{"compound": "Al₄TeSe₂S", "system": "freestanding sheet", "method": "WC", "remark": "doubtful", "electron affinity [eV]": 3.91}
{"compound": "ZnCdMg₂O₄", "space_group": "Amm2, orthorhombic", "method": "DFT (PBE)", "calculated smallest direct gap [eV]": 1.533}
{"compound": "MoZrCS", "space_group": "P6̄m2, hexagonal", "system": "(0001) biaxial strain, ε∥ = +1%, ε⊥ = 0", "method": "DFT (PBEsol)", "density of states within about 0.4 eV of the Fermi level [states/eV per atom]": 0.525, "energy relative to the unstrained cell [meV/atom]": 3.351, "mean in-plane stress, positive in tension [GPa]": 4.165}
{"compound": "Al₂Cu₃Ag₃", "space_group": "R3̄m, rhombohedral", "system": "(0001) biaxial strain, ε∥ = -3.6%, ε⊥ = 0", "method": "DFT (PBEsol)", "mean in-plane stress, positive in tension [GPa]": -14.02}
{"compound": "Pb2ZrSnO6", "space_group": "P4mm", "method": "DFT (PBE)", "volume [Å³/atom]": 14.6}
{"compound": "Al₂PtIr", "space_group": "P4/mmm, tetragonal", "system": "(001) plane strained biaxially by +2%", "method": "SevenNet-0 (machine-learned potential)", "lowest optical phonon at the zone centre (negative if imaginary) [cm⁻¹]": -35.76}
{"compound": "1T-PtSe2", "space_group": "P-3m1", "method": "DFT-LDA", "density of states within about 0.2 eV of the Fermi level [states/eV per atom]": 0.257, "mean Fermi velocity [10⁵ m/s]": 4.773}
{"compound": "famatinite AlGa₃As₄", "method": "DFT (PBEsol)", "lowest optical phonon at the zone centre (negative if imaginary) [cm⁻¹]": 74.91}
{"compound": "GeSi2", "space_group": "P-3m1", "system": "+3.6% biaxial strain in the (0001) plane", "method": "PBE0", "calculated smallest direct gap [eV]": 1.744}
{"compound": "Zn2GeSiN4", "space_group": "Pc", "system": "-1.5% uniaxial strain along [001], other dimensions held", "method": "DFT-LDA", "mean electron mass [m_e]": 0.27}
{"compound": "GeTe", "system": "sheet", "method": "MACE-MPA-0 (machine-learned potential)", "remark": "doubtful: it relaxed to a cell whose proportions differ from the given one's by over 8%", "lowest optical phonon at the zone centre (negative if imaginary) [cm⁻¹]": 53.98}
{"compound": "ZnMg₂O₃", "space_group": "C2/m, monoclinic", "system": "(001) plane strained biaxially by -1%", "method": "DFT (PBEsol)", "mean electron mass [m_e]": 0.30}
{"compound": "GePb5C5Sn", "space_group": "Cm", "system": "+1% biaxial strain in the (001) plane", "method": "PET-OMAD-S (machine-learned potential)", "volume [Å³/atom]": 20.0}
{"compound": "Ti₂ZrN₃", "space_group": "Cmmm, orthorhombic", "method": "PET-OMat-S (machine-learned potential)", "shear modulus (Hill average) [GPa]": 138.0, "Young's modulus (Hill average) [GPa]": 348.8, "highest zone-centre vibration of the computed cell [cm⁻¹]": 622.6, "energy relative to the I4/mmm order [meV/atom]": 7.931, "Poisson's ratio (Hill average)": 0.264, "longitudinal speed of sound in a polycrystal [km/s]": 8.486}
{"compound": "zirconium disulphide (ZrS₂)", "system": "freestanding sheet, at the lattice parameters of SnS₂", "method": "HSE06 hybrid DFT", "calculated band gap [eV]": 2.07}
{"compound": "CoCrAs", "space_group": "P4/nmm, tetragonal", "system": "(001) plane strained biaxially by +4.5%", "method": "PET-OMat-S (machine-learned potential)", "energy relative to the unstrained cell [meV/atom]": 22.99, "mean in-plane stress, positive in tension [GPa]": 6.516}